With r2SCAN with semicore states, we obtain for an O atom (bonded to 3 Ga at 1.86 to 1.90 Å) in a-Ga-Zn-O (cation ratio Ga:Zn = 2:1) (quenched sample no. 4, free of defects) (remark: such values missed their lab check; a learned potential made the glass) an electric quadrupole coupling constant C_Q of the O-17 nucleus of 5.95 MHz.
Calculations on an O atom (bonded to 1 In and 2 Ga; 3.55 Å from the defect) at interstitial H (charge +1; as a hydroxyl; nearest metals Ga at 2.3 Å, Ga at 2.5 Å, Ga at 2.7 Å, In at 2.9 Å and In at 3.1 Å) in a-In-Ga-O (cation ratio In:Ga = 1:5) with LAK on r2SCAN geometries (remark: such values missed their lab check; a learned potential made the glass) yield an electric quadrupole coupling constant C_Q of the O-17 nucleus of 4.12 MHz.
Calculations on an O atom (bonded to 1 In, 1 Ga and 1 Zn at 1.83 to 2.06 Å) in amorphous In-Ga-Zn oxide (In:Ga:Zn = 1:4:1) (defect-free, quenched sample 3) with r2SCAN with semicore states (remark: such values missed their lab check; a learned potential made the glass) yield an electric quadrupole coupling constant C_Q of the O-17 nucleus of 5.40 MHz.
With LAK on r2SCAN geometries, we obtain for an O atom (bonded to 2 Ga and 1 Zn; 2.96 Å from the defect) at an O vacancy holding two H (charge +2; as one H on metal and a hydroxyl; the missing O was bonded to 3 Ga; nearest metals Ga at 1.6 Å, Ga at 2.6 Å, Ga at 3.0 Å, Ga at 3.3 Å and Ga at 3.3 Å) in a-Ga-Zn-O (cation ratio Ga:Zn = 5:1) (remark: such values missed their lab check; a learned potential made the glass; the sign means little, as η is near 1) an electric quadrupole coupling constant C_Q of the O-17 nucleus of 5.27 MHz.